DFT results

reaction Mo((CH3)3CN)2(N(CH3)2)2(g) + 7/2 CH3OH(g) → Mo(s) + 4 HN(CH3)2(g) + 7/2 CO(g) + 4 CH4(g); rev-vdW-DF2 (remark: this method missed its lab check, putting depositions too far uphill); ΔE_elec of reaction 2.57 eV; free energy change of the reaction at 200 °C, 1 bar of each gas -2.78 eV; free energy change of the reaction at 300 °C, 1 bar of each gas -3.78 eV; free energy change of the reaction at 400 °C, 1 bar of each gas -4.77 eV
net reaction RuCl4(gas) + 4 Al(CH3)3(gas) → Ru(solid) + 4 Al(CH3)2Cl(gas) + 4 CH3(gas); rev-vdW-DF2 (remark: this method missed its lab check, putting depositions too far uphill); ΔE_elec of reaction 0.46 eV; free energy change of the reaction at 200 °C, 1 bar of each gas -1.85 eV; free energy change of the reaction at 300 °C, 1 bar of each gas -2.26 eV; free energy change of the reaction at 400 °C, 1 bar of each gas -2.67 eV
the reaction 1/2 [RhCl(CO)2]2(g) + 1/10 Si2H6(g) → Rh(s) + 1/5 SiCl2(g) + 2 CO(g) + 3/5 HCl(g); r2SCAN+rVV10//rev-vdW-DF2 (remark: this method missed its lab check, putting depositions too far uphill); ΔE_elec of reaction 1.75 eV; free energy change of the reaction at 200 °C, 1 bar of each gas 0.16 eV; free energy change of the reaction at 300 °C, 1 bar of each gas -0.15 eV; free energy change of the reaction at 400 °C, 1 bar of each gas -0.45 eV
reaction NbCl5(g) + 2 SiCl4(g) + 13/2 H2(g) → NbSi2(s) + 13 HCl(g); r2SCAN+rVV10//rev-vdW-DF2 (remark: this method missed its lab check, putting depositions too far uphill); ΔE_elec of reaction 8.34 eV; free energy change of the reaction at 200 °C, 1 bar of each gas 5.73 eV; free energy change of the reaction at 300 °C, 1 bar of each gas 5.18 eV; free energy change of the reaction at 400 °C, 1 bar of each gas 4.64 eV